Computed values

reaction SiOCH(CH3)2* → CH3CH(CH3)O* + Si* on Si-terminated C54-TiSi2(111)
functional: rev-vdW-DF2
remark: this method missed its lab check
activation barrier relative to the adsorbed reactant: 0.86 eV

isolated Re atom on a suspended pristine 1H-MoTe2 monolayer, at the highest point of the minimum-energy path through the sheet
functional: r2SCAN+rVV10
E_def(sheet): 1.52 eV

amorphous In-Ga-Zn oxide (In:Ga:Zn = 1:1:4), Zn atom (bonded to 4 O; 2.73 Å from the defect) at interstitial H (charge -1; as a hydroxyl; nearest metals Zn at 2.2 Å, Zn at 2.3 Å, In at 2.5 Å, Zn at 2.7 Å and Zn at 2.9 Å)
functional: DFT (r2SCAN)
remark: not checked against measurements; a learned potential made the glass; metals trap two of the electrons, and in HSE06 such forms are almost never as stable as charge +1; includes a lasting rearrangement of the glass; without the cell's charged background, about 0.2 eV higher per unit of positive charge; with the core hole its sign may differ
initial-state ΔBE(Zn 1s) vs. the Zn mean in the defect-free film: -0.23 eV
ΔEB(Zn 1s, initial state) with respect to the same site in the defect-free cell: 0.20 eV

V_Si near the SiO2/Si(001) interface, model 3, interface 2, 4.8 Å deep in Si, site with Si coordination number 4, μe at the VBM of Si, Si as the atomic reservoir
functional: HISS
remark: one site in one model; the defect moves or rebonds away from this site; not checked against measurements
ΔHf (q = -1): 4.59 eV